[DD-PBE0 on HSE06 geometries] monoclinic HfO2 [P21/c], Ba on Hf's site next to Sn on Hf's site, charge -1, spin 1/2, about C1 symmetry, nucleus: Hf with 8 O at 2.05 to 2.85 Å, 2.14 Å from the atom with the most spin (remark: the isotropic part lacks core polarization): isotropic ¹⁷⁷Hf hyperfine coupling a = -10.1 MHz, axial ¹⁷⁷Hf hyperfine coupling b (A∥ = a + 2b) = -0.51 MHz
[PBEsol on HSE06 geometries] HZO (HfZrO4) [Pc, No. 7], strontium-titanium pair (Sr_Hf–Ti_Hf), polar orthorhombic phase, Hf and Zr in alternate (001) planes, charge -1, spin 1/2, about C1 symmetry, nucleus: Hf with 7 O at 2.03 to 2.27 Å, 2.08 Å from the atom with the most spin (remark: this charge is never the stable one; the isotropic part lacks core polarization): isotropic ¹⁷⁷Hf hyperfine coupling a = -18.7 MHz, axial ¹⁷⁷Hf hyperfine coupling b (A∥ = a + 2b) = 0.84 MHz